Simulation summary

formula	symmetry	functional	remark	energy relative to the composition-weighted average of Rb5AgO2S and Tl5AgO2S in their P4/mmm forms [meV atom⁻¹]
RbTl4AgO2S	P4/mmm, #123	MACE-MPA-0 (machine-learned potential)	doubtful: the cell and its end members may not have kept one structure	-12.43
Rb2Tl3AgO2S	Pmm2, #25	DFT-HSE06	doubtful: it includes the strain energy of another functional's geometry	-6.196
Rb3Tl2AgO2S	P-4m2	PBEsol+D3(BJ)	doubtful: it includes the strain energy of another functional's geometry	-2.860